DFT results

When the band of the Si-H stretch of SiH bonded to two C and Si (one mode per cell) at the reacting site before the step C2H2(g) → C2H2* (at the two atoms of one dimer (bare Si and bare Si)) on otherwise H-covered 3C-SiC(001)-2×1 (1.5 nm² cell) is calculated with PBEsol (remark: not checked against measurements; rough, from few k-points), the absolute IR intensity A per cell (E ∥ surface, both directions summed) is 48 km/mol.